crystal, system, theory, remark, average initial-state O 1s core-level binding energy shift relative to the same atoms in the defect-free structure [eV]
InGaZnO4 in the amorphous phase, "11 O atoms (those within 4 Å of the defect) at an O vacancy (charge 0; the missing O was bonded to 1 In, 1 Ga and 1 Zn; nearest metals In at 1.6 Å, Ga at 1.6 Å, Zn at 2.7 Å, Zn at 3.1 Å and Ga at 3.4 Å)", r²SCAN, not checked against measurements; a learned potential made the glass, -0.01